First-principles data

| formula | space group | system | method | remark | result |
|---|---|---|---|---|---|
| orthorhombic W2C | - | - | HISS | - | mean density of states in a window of roughly ±0.4 eV centred on E_F 0.362 states/eV per atom |
| Fe3Co4 | R-3m | - | TM | - | mean density of states in a window of roughly ±0.4 eV centred on E_F 0.637 states/eV per atom; spin polarization P close to the Fermi level -49.17 %; maximum local spin moment 2.753 Bohr magnetons |
| CoNi7Ge4 | Pm | Ag substituting for Ni (site 2 of 7), 1 in 14 | BEEF-vdW | - | mean density of states in a window of roughly ±0.4 eV centred on E_F 0.512 states/eV per atom |
| Cr2Co3Ni3 | Pmmm | Ag substituting for Ni (next to 6 Co, 4 Cr and 2 Ni), 1 in 12 | r²SCAN | doubtful: the cells may be in different spin or electronic states, so their differences needn't come from the stated change | mean density of states in a window of roughly ±0.4 eV centred on E_F 1.064 states/eV per atom; spin polarization P close to the Fermi level 31.53 %; net spin magnetization integrated over the cell 35.41 Bohr magnetons; maximum local spin moment 2.639 Bohr magnetons |
| trigonal Pt2AgTe3 | P-3m1 | - | r²SCAN | - | mean density of states in a window of roughly ±0.4 eV centred on E_F 0.290 states/eV per atom |
| 1T-PdTe2 | - | - | HSE06 | - | mean density of states in a window of roughly ±0.4 eV centred on E_F 0.370 states/eV per atom |
| monoclinic CaMg8Al4 | C2/m | neutral Al_Mg defect (14-fold site), 26-atom cell | TM | - | mean density of states in a window of roughly ±0.4 eV centred on E_F 0.405 states/eV per atom |
| cubic CaMgAl4 | F-43m | Cd_Al defect, 25% Cd | HSE06 | - | mean density of states in a window of roughly ±0.4 eV centred on E_F 0.456 states/eV per atom |
| Ir12Sn3Ge | P-42m | - | r²SCAN | - | mean density of states in a window of roughly ±0.4 eV centred on E_F 0.642 states/eV per atom |
| Re6Fe6AlGa3 | Fmm2 | - | optPBE-vdW | - | mean density of states in a window of roughly ±0.4 eV centred on E_F 0.955 states/eV per atom; spin polarization P close to the Fermi level -14.78 %; maximum local spin moment 2.351 Bohr magnetons |
| PdNi4In | F-43m | - | HSE06 | - | mean density of states in a window of roughly ±0.4 eV centred on E_F 0.585 states/eV per atom |
| In3GaN2As2 | Amm2 | - | EV93 | - | mean density of states in a window of roughly ±0.4 eV centred on E_F 0.133 states/eV per atom |
| monoclinic W5MoIr5Cu | Pm | - | optB86b-vdW | - | mean density of states in a window of roughly ±0.4 eV centred on E_F 0.604 states/eV per atom |
| trigonal Sr2RuGa6 | P-3 | Cd_Ga defect, 1 in 18 | HISS | - | mean density of states in a window of roughly ±0.4 eV centred on E_F 0.327 states/eV per atom |
| trigonal Nb2Mo6CN7 | P3m1 | P_N defect (site 6 of 7), 3.57% P | HSE06 | doubtful: the cells may differ in a second way, such as a distortion that only some of them made, so their differences needn't come from the stated change | mean density of states in a window of roughly ±0.4 eV centred on E_F 0.238 states/eV per atom |
| orthorhombic ordered Ta0.5Nb0.5NiSi | Pmn21 | - | HISS | - | mean density of states in a window of roughly ±0.4 eV centred on E_F 0.359 states/eV per atom; mixing enthalpy with respect to Pnma NbNiSi and Pnma TaNiSi -1.670 meV/atom |